Q: What does r²SCAN give for NiAl2O(001) (I-4m2, #119) (non-spin-polarized)?
A: The E_vac − E_F is 6.86 eV.

Task: estimate the r²SCAN result for Sr2CO4 (Pnma).
Answer: E_f -2.55 eV/atom

Q: What does r²SCAN give for Cs2MgGeCl6 (Amm2)?
A: The incompressibility is 23 GPa.

Q: What does r²SCAN give for Sc6V7C12 (R-3, #148)?
A: The E_f is -0.53 eV/atom.

Task: estimate the r²SCAN result for Fe2Co3NiGaSi(010) (Pmn21, #31).
Answer: r2SCAN energy change on adsorption of H2O without dissociation -0.51 eV

Task: estimate the r²SCAN+rVV10 result for RbHf4N5 (R-3m, #166).
Answer: percentage area of the main crystallographic form in the equilibrium habit 57 %, elongation of the Wulff shape 1 and particle sphericity from the Wulff construction 0.68

Q: What does r²SCAN+rVV10 give for AgMgSeI (Pca21, #29)?
A: The net magnetic moment μ is 0.00 μ_B/atom.

Q: What does r²SCAN give for CsZr9O6N6 (P-62m, #189)?
A: The modulus of elasticity in shear is 44 GPa and the tensile modulus is 114 GPa.